Computed values

crystal, space group, case, functional, remark, defect formation energy [eV]
Cd3ZnTe2Se2, "Cmm2, orthorhombic", "neutral V(Zn) defect, 32-atom cell, from the pure elements", PBE, -, 2.70
SnSi3Ge4, "P-43m, cubic", "neutral V(Sn) defect, 32-atom cell, from the pure elements", PET-OMat-S (machine-learned potential), -, 2.31
Nb3S4, "P63/m, hexagonal", "neutral V(S) defect (6-fold site), 28-atom cell, Nb-rich", PET-MAD-S 1.6 (machine-learned potential), -, 1.35
In2GaN3, "Imm2, orthorhombic", "neutral H(i) defect, 30-atom cell, from the pure elements", SevenNet-l3i5 (machine-learned potential), -, 0.24
Al3N2P, P3m1, "neutral Li interstitial, 24-atom cell, from the pure elements", PBE, -, 0.51
Cs2AgYF6, "Fm-3m, cubic", "neutral Y(Ag) defect, 40-atom cell, from the pure elements", WC, doubtful: it includes the strain energy of another functional's geometry, -1.46
In6PAs5, Cm, "neutral As vacancy (site 2 of 5), 36-atom cell, from the pure elements", PBEsol, doubtful, 2.37
CsBe2BO3F2, "R32, rhombohedral", "neutral V(B) defect, 36-atom cell, from the pure elements", rSCAN, doubtful: it includes the strain energy of another functional's geometry, 12.19
wurtzite GaP, P63mc, "neutral Li interstitial, 36-atom cell, Ga-rich", MACE-MPA-0 (machine-learned potential), -, -0.03
B1 magnesium oxide, -, "neutral O(i) defect, 54-atom cell, Mg-rich", PBEsol+D3(BJ), doubtful: it includes the strain energy of another functional's geometry, 8.48
In3AlO6, R3, "neutral Al-on-In antisite (site 1 of 3), 40-atom cell, from the pure elements", PBE, -, -3.00
LiAgCl2, "P3m1, trigonal", "neutral Cl(Li) defect, 36-atom cell, from the pure elements", PBE, -, 4.06